With DFT-r2SCAN, we obtain for Al$_{12}$TlNi$_{18}$Te$_{2}$ (P4/mmm) a bulk modulus of 101 GPa.

Calculations on Sc11ThN12 (C2/m) with DFT-r2SCAN yield a bulk modulus of 204 GPa.

With DFT-r2SCAN, we obtain for Pt$_{8}$Ba$_{3}$Rb (R3m) a volume per atom of 21.1 A^3/atom.

Calculations on Re$_{3}$Mo$_{2}$O$_{2}$N$_{8}$H$_{5}$ (Cm) with the RPA on parting layers (on PBEsol's orbitals, with r2SCAN+rVV10's spacing and relaxation) yield a RPA exfoliation energy of 100.9 meV Å⁻².

Calculations on ThZrMn18Co20 (I4/m) with DFT-r2SCAN yield a shear modulus of 106 GPa and an E of 268 GPa.

Calculations on the (100) surface plane of La$_{2}$O$_{7}$C$_{2}$ (P4$_{2}$/m) with r2SCAN+rVV10 yield an IP of 6.56 eV.

With DFT-HSE06, we obtain for W$_{3}$Te$_{2}$Se$_{4}$ (Cmcm) a calculated lowest direct bandgap of 1.66 eV.

Calculations on the (10-1) surface of Cu3O2(BO3) (P21/c) with r2SCAN+U+rVV10 yield a surface energy per unit area of 1.01 J/m2.

Calculations on BeSi$_{4}$O$_{9}$ (Ccc2) with DFT-r2SCAN yield a net magnetic moment μ of 0.00 Bohr magnetons per atom.

Calculations on Zn$_{4}$Pd$_{4}$NiSr (P4/m) with DFT-r2SCAN yield a bulk modulus of 102 GPa.

With DFT-HSE06, we obtain for MgAl3B3O10 (P-1) a calculated lowest direct bandgap of 8.40 eV.

With DFT-r2SCAN, we obtain for ordered Zr$_{3}$Si$_{2}$Se$_{0.25}$S$_{0.75}$ (Pmmn) an E$_{f}$ of -1.21 eV per atom.

With DFT-r2SCAN, we obtain for Ga$_{4}$Zr$_{14}$Sc$_{2}$CsSi$_{10}$Sb$_{2}$ (Cmmm) an E$_{f}$ of -0.90 eV per atom.

Calculations on the (13$\bar{4}$1) surface plane of Al$_{3}$GaTe$_{5}$ (R32) with r2SCAN+rVV10 (remark: perhaps lowered by a distortion) yield a surface energy per unit area of 0.40 J/m2.

Calculations on the (103) surface of MgZrRh2 (P4/mmm) with DFT-r2SCAN yield a surface energy per unit area of 1.82 J/m2.

With DFT-HSE06, we obtain for ScInI6 (P-31m) a calculated energy gap of 2.17 eV.